Formula, Symmetry, Case, Method, Remark, Result
ordered Hf0.5Zr0.5O2, "Pc, #7", "Rh at the Hf position (Rh_Hf), N↑ − N↓ equivalent to 1 μB at q = -4 and 0 μB at q = -5, higher-lying local minimum at q = -4", DFT (r2SCAN), it has rearranged away from the named sites; one charge is never the lowest (negative U); the host also self-traps holes; such energies were too low in their lab check, "vertical PL energy, valence band hole captured by the defect at q = -5 2.64 eV"
rutile (titanium(IV) oxide), -, "Hg at the Ti position (Hg_Ti), N↑ − N↓ equivalent to 0 μB at q = 0 and 1 μB at q = -1, higher-lying local minimum at q = 0", DFT (r2SCAN), one charge is never the lowest (negative U); depends on the cell's size; such energies were too low in their lab check, "vertical transition energy for radiative electron capture, initial charge state 0 1.12 eV"
monoclinic hafnium(IV) oxide, "P2_1/c, #14", "Ba-F pair (Ba_Hf–F_O), oxygen site having 3 hafnium neighbours, mean distance 2.08 Å, excess of spin-up over spin-down worth 1 μB at charge 0 and 0 μB at charge -1", DD-r2SCAN, one charge is never the lowest (negative U); such values missed their lab check, "vertical transition energy for radiative electron capture, initial charge state 0 3.05 eV; vertical photoionisation energy for electron release from charge state -1 6.06 eV"
4H-carborundum, -, "Al-vacancy pair (Al_Si–V_C), at the hexagonal C site and the quasi-cubic Si site, total magnetic moment 0 μB (charge +1) and 1 μB (charge 0), metastable state of charge +1", DD-r2SCAN, such values missed their lab check, "vertical transition energy for radiative electron capture, initial charge state +1 1.02 eV; vertical photoionisation energy for electron release from charge state 0 1.96 eV; vertical PL energy, valence band hole captured by the defect at q = 0 1.55 eV; vertical optical ionization energy, hole to the valence band, initial charge state +1 2.48 eV"
hexagonal lanthanum sesquioxide, "P-3m1, #164", "Bi at the La position (Bi_La), spin-polarized, total moment 0 μB at charge state +2 and 1 μB at charge state +1", DFT (r2SCAN), one charge is never the lowest (negative U); such energies were too low in their lab check, "vertical transition energy for radiative electron capture, initial charge state +2 1.77 eV"
hexagonal gallium mononitride, -, "Mg-vacancy pair (Mg_Ga–V_Ga), N↑ − N↓ equivalent to 0 μB at q = 0 and 1 μB at q = -1, higher-lying local minimum at q = -1", HISS, such values missed their lab check, "vertical transition energy for radiative electron capture, initial charge state 0 0.69 eV; vertical photoionisation energy for electron release from charge state -1 2.96 eV; vertical PL energy, valence band hole captured by the defect at q = -1 1.10 eV; vertical optical ionization energy, hole to the valence band, initial charge state 0 3.37 eV"
wurtzite AlN, P63mc, "Ta on Al's site, net spin 1 μB at charge +1 and 2 μB at charge 0", DFT (r2SCAN), such energies were too low in their lab check, "vertical transition energy for radiative electron capture, initial charge state +1 0.68 eV; vertical photoionisation energy for electron release from charge state 0 2.17 eV; vertical PL energy, valence band hole captured by the defect at q = 0 2.73 eV; vertical optical ionization energy, hole to the valence band, initial charge state +1 4.23 eV"
diamond cubic elemental silicon, -, "Bi-Pt pair (Bi_Si–Pt_Si), spin-polarized, total moment 0 μB at charge state +1 and 1 μB at charge state 0", DD-r2SCAN, the spin is unsure; such values missed their lab check, "vertical transition energy for radiative electron capture, initial charge state +1 0.48 eV; vertical photoionisation energy for electron release from charge state 0 0.87 eV; vertical PL energy, valence band hole captured by the defect at q = 0 0.28 eV; vertical optical ionization energy, hole to the valence band, initial charge state +1 0.67 eV"
wurtzite ZnO, P63mc, "Ag on Zn's site next to a vacancy of O, net spin 1 μB at charge 0 and 0 μB at charge -1", hybrid DFT (HSE06), one charge is never the lowest (negative U); such energies were too low in their lab check, "vertical transition energy for radiative electron capture, initial charge state 0 0.10 eV; vertical photoionisation energy for electron release from charge state -1 1.67 eV; vertical PL energy, valence band hole captured by the defect at q = -1 0.88 eV; vertical optical ionization energy, hole to the valence band, initial charge state 0 2.45 eV"
monoclinic gallium sesquioxide, -, "Ti-vacancy pair (Ti_Ga–V_O), 6 O around the Ga site (mean 2.00 Å) and 3 Ga around the O site (mean 1.87 Å), M = 0 μ_B for charge +1, 1 μ_B for charge 0", HISS, the pair isn't bound at some charges; the host also self-traps holes; such values missed their lab check, "vertical PL energy, valence band hole captured by the defect at q = 0 2.37 eV; vertical optical ionization energy, hole to the valence band, initial charge state +1 4.84 eV"
α-aluminum(III) oxide, -, "As at the O position (As_O), spin-polarized, total moment 0 μB at charge state +5 and 1 μB at charge state +4", hybrid DFT (HSE06), it has rearranged away from the named sites; an unsure charge correction; such energies were too low in their lab check, "vertical transition energy for radiative electron capture, initial charge state +5 4.63 eV; vertical photoionisation energy for electron release from charge state +4 7.17 eV; vertical PL energy, valence band hole captured by the defect at q = +4 0.94 eV; vertical optical ionization energy, hole to the valence band, initial charge state +5 3.49 eV"
zinc-blende GaAs, F-43m, "interstitial N, net spin 0 μB at charge +1 and 1 μB at charge 0, in a metastable form at charge +1", hybrid DFT (HSE06), such energies were too low in their lab check, "vertical transition energy for radiative electron capture, initial charge state +1 1.23 eV; vertical optical ionization energy, hole to the valence band, initial charge state +1 0.12 eV"
zinc-blende GaP, F-43m, "vacancy of Ga, net spin 3 μB at charge 0 and 2 μB at charge -1", HISS, the spin is unsure; such values missed their lab check, "vertical transition energy for radiative electron capture, initial charge state 0 1.43 eV; vertical photoionisation energy for electron release from charge state -1 2.09 eV; vertical PL energy, valence band hole captured by the defect at q = -1 0.46 eV; vertical optical ionization energy, hole to the valence band, initial charge state 0 1.12 eV"